DFT results

When the 13 O atoms (those within 4 Å of the defect) at an O vacancy holding one H (charge +1; as H on metal; the missing O was bonded to 4 In; nearest metals In at 2.0 Å, In at 2.2 Å, In at 2.3 Å, In at 2.6 Å and In at 3.6 Å) in amorphous In-Ga-O with In:Ga = 2:1 is calculated with r²SCAN (remark: not checked against measurements; a learned potential made the glass; without the cell's charged background, about 0.2 eV higher per unit of positive charge), the mean initial-state O 1s binding-energy shift (relative to the same atoms without the defect) is 0.12 eV.